{"formula": "ScGe2", "sg": "Cmcm", "case": "face: (0 1 0)", "xc": "r²SCAN", "remark": "with most of the surface rearranged", "proportion of the equilibrium crystal habit covered by {010} faces [%]": 0.0}